Calculated properties

| Crystal | Space group | Method | Result |
|---|---|---|---|
| AuBr4Cs | P2_1/c, no. 14 | r2SCAN+rVV10 | average partial charge on cesium by Bader partitioning 0.85 e; average partial charge on gold by Bader partitioning 0.53 e; average partial charge on bromine by Bader partitioning -0.34 e |
| IrLa2Sn2 | C2/m, no. 12 | DFT (r2SCAN) | average partial charge on lanthanum by Bader partitioning 1.44 e; average partial charge on iridium by Bader partitioning -1.66 e; average partial charge on tin by Bader partitioning -0.61 e |
| Ag2Ba3Si4 | C2/m, no. 12 | DFT (r2SCAN) | average partial charge on barium by Bader partitioning 1.26 e; average partial charge on silver by Bader partitioning -0.59 e; average partial charge on silicon by Bader partitioning -0.65 e |
| Rb3SnBr7 | Cm | r2SCAN+rVV10 | average partial charge on rubidium by Bader partitioning 0.86 e; average partial charge on tin by Bader partitioning 1.80 e; average partial charge on bromine by Bader partitioning -0.63 e |
| Mg2MoNa3O6 | C2/m, no. 12 | r2SCAN+U | average partial charge on sodium by Bader partitioning 0.86 e; average partial charge on magnesium by Bader partitioning 1.75 e; average partial charge on molybdenum by Bader partitioning 2.62 e; average partial charge on oxygen by Bader partitioning -1.45 e |
| Cu3F12LiRb4 | I4/mmm, no. 139 | DFT (r2SCAN) | average partial charge on rubidium by Bader partitioning 0.90 e; average partial charge on lithium by Bader partitioning 0.94 e; average partial charge on copper by Bader partitioning 1.52 e; average partial charge on fluorine by Bader partitioning -0.76 e |
| Pd2Ag3Au | Cmmm | DFT (r2SCAN) | average partial charge on palladium by Bader partitioning -0.12 e; average partial charge on silver by Bader partitioning 0.17 e; average partial charge on gold by Bader partitioning -0.26 e |
| F2LaS2Y | P4mm, no. 99 | DFT (r2SCAN) | average partial charge on lanthanum by Bader partitioning 2.07 e; average partial charge on yttrium by Bader partitioning 2.19 e; average partial charge on sulfur by Bader partitioning -1.29 e; average partial charge on fluorine by Bader partitioning -0.84 e |